Computed values

r2SCAN+rVV10 gives the reaction Zn-O + HCl → Zn-Cl + H-O of one molecule with one Zn-O bond in a-ZnSnO3 (at one 2 Å bond picked for a low transition state and for a low product, with the attacked Zn bonded to 4 O, and the leaving O to 1 Zn and 2 Sn at angles of 102° and 117° to the bond, in the product) (remark: a learned potential made the glass; other bonds change too; the molecule falls apart with no barrier) a Bader charge of the attacked Zn of 1.30 e, a Bader charge of the leaving O of -1.28 e, a Bader charge of the molecule's Cl of -0.64 e and a Bader charge of the transferred H of 0.60 e.

r2SCAN+rVV10 predicts that the reaction Zn-O + CH3OH → Zn-OCH3 + H-O of one molecule with one Zn-O bond in amorphous InGaZnO4 (at one 1.99 Å bond picked as typical, with the attacked Zn bonded to 5 O, and the leaving O to 3 Zn and 1 Ga at angles of 101°, 105° and 132° to the bond, at the transition state) (remark: a learned potential made the glass; other bonds change too; a higher saddle may lie on the way) has a Bader charge of the attacked Zn of 1.28 e, a Bader charge of the leaving O of -1.28 e, a Bader charge of the molecule's O of -1.20 e and a Bader charge of the transferred H of 0.64 e.